monoclinic V2ZnTe4 [C2/m, No. 12] by DFT-PBEsol → E_f -0.25 eV/atom
monoclinic Ta2GeP [Pc, No. 7] by DFT-r2SCAN → mean Ge–neighbor distance (6 nearest neighbors) 2.594 Å, mean P–neighbor distance (6 nearest neighbors) 2.573 Å